Simulation summary

Q: What does r2SCAN on HSE06 geometries give for the Al–vacancy complex (AlGa–VGa) in α-gallium nitride (charge -1, spin 1, about C1 symmetry, nucleus: Ga with 4 N at 1.92 to 1.96 Å, 1.92 Å from the atom with the most spin, the highest in isotropic coupling's size of 3 such)?
A: The ⁶⁹Ga quadrupolar coupling constant CQ is 11.1 MHz and the integrated spin magnetization in the atom's Voronoi volume is -0.006 electrons.